1. alpha-GaN, N_{i}, charge -1, atom: Ga with 4 N at 1.82 to 1.96 Å, 2.8 Å from the defect: DFT (r2SCAN) QTAIM atomic charge of Ga in the ground state 1.61 e, change in Ga Bader charge relative to the perfect crystal 0.00 e
2. bare GaAs(110), surface Ga atom (bonded to 3 As, and to C of the adsorbate; 0.1 Å below the adsorbate-free surface's top heavy atom) beside reacted InMe3 (split into C2H6In (on As) and CH3 (on Ga)), coverage 0.74 per nm²: r2SCAN on r2SCAN+rVV10 geometries (remark: other products may be lower) atoms-in-molecules (AIM) charge on Ga in the ground state 0.89 e, final-state Bader charge of Ga, including the core-hole charge 0.89 e